Simulation summary

According to HSE06, $\mathrm{Ga_{Zr}}$-$\mathrm{V_{O}}$ in monoclinic zirconium oxide (charge -2, spin 1/2, on the O site with 3 Zr at a mean 2.09 Å, about C1 symmetry, nucleus: Zr with 6 O at 2.11 to 2.26 Å, with the most spin) (remark: hardly checked against measurements for such a metal; much of the isotropic part may be the PAW potential's error; the isotropic part is numerically unsure by about 3 MHz; the orbital term is left out, and may be large; the isotropic part lacks core polarization) has a principal ⁹¹Zr hyperfine value (smallest in size) of 44.5 MHz, a principal ⁹¹Zr hyperfine value (middle in size) of 68.3 MHz and a principal ⁹¹Zr hyperfine value (largest in size) of 94.6 MHz.